Simulation summary

CaIn2O4 [Pnma], (101) surface by DFT (r2SCAN) => surface energy σ 1.43 J/m^2
tetragonal VRh4Pt4 [#139], (110) surface by DFT (r2SCAN) => surface energy σ 2.09 J/m^2
monoclinic Co2Ir [#8], (20-1) surface by DFT (r2SCAN) => surface energy σ 2.22 J/m^2
Heusler Au2ZrIn [#225], (110) surface by DFT (PBEsol) => surface energy σ 1.22 J/m^2
Bi3TeS6 [P-1], (10-2) surface by r²SCAN+rVV10 => surface energy σ 0.30 J/m^2
trigonal Zr3Co [#164], (01-12) surface by DFT (r2SCAN) => surface energy σ 1.49 J/m^2
orthorhombic Nb5Ge [#65], (010) surface by DFT (r2SCAN) => surface energy σ 1.85 J/m^2
triclinic Ni7PtSi8 [#2], (011) surface, spin-restricted by DFT (r2SCAN) => surface energy σ 1.81 J/m^2
tetragonal LiGa3As2Te2 [#115], (001) surface by r²SCAN+rVV10 => surface energy σ 0.50 J/m^2
tetragonal ordered Hg0.125Zn0.875SnAs2 [#82], (114) surface by DFT (r2SCAN) => surface energy σ 0.67 J/m^2
melilite-type Tm2Be2GeO7, (201) surface by DFT (r2SCAN) => surface energy σ 1.38 J/m^2
tetragonal CaCoAsH [#129], (101) surface by DFT (r2SCAN) => surface energy σ 0.96 J/m^2
Sc2InS4 [Fd-3m], (311) surface by DFT (r2SCAN) => surface energy σ 0.47 J/m^2
y-Y2Si2O7, (101) surface by r²SCAN+rVV10 => surface energy σ 1.25 J/m^2
cubic MgCo [#227], (110) surface by DFT (r2SCAN) => surface energy σ 1.42 J/m^2
Cd4Te3S [Pmm2], (122) surface by r²SCAN+rVV10 => surface energy σ 0.39 J/m^2
orthorhombic NbPt3 [#59], (012) surface by DFT (r2SCAN) => surface energy σ 2.22 J/m^2
orthorhombic FePO4 [#61], (102) surface by r²SCAN+U => surface energy σ 0.48 J/m^2
rhombohedral AlS [#160], (0001) surface by DFT (r2SCAN) => surface energy σ 0.03 J/m^2
tetragonal BaNd2ZnO5 [#140], (112) surface by r²SCAN+rVV10 => surface energy σ 1.33 J/m^2
FeB-type LaSi [#62], (001) surface by DFT (r2SCAN) => surface energy σ 0.94 J/m^2
triclinic ordered Na0.5Li0.5AsS2 [#1], (010) surface by DFT (r2SCAN) => surface energy σ 0.19 J/m^2
monoclinic Mg7Si8O22(O2) [#12], (010) surface by DFT (r2SCAN) => surface energy σ 1.15 J/m^2
cubic Na2BaGeO4 [#198], (221) surface by DFT (r2SCAN) (remark: perhaps lowered by a distortion) => surface energy σ 0.43 J/m^2